hexagonal GaMoTi₆ [P6̄m2, no. 187]; DFT-r2SCAN; E_f: -0.08 eV per atom
tetragonal PdRuZr₂ [P4/mmm, no. 123]; DFT-r2SCAN; E_f: -0.64 eV per atom
triclinic NiCs₆Si₂S₈ [P1̄, no. 2]; r2SCAN+rVV10; E_f: -1.29 eV per atom
Na2LiLaBr6 [R3]; r2SCAN+rVV10; E_f: -1.93 eV per atom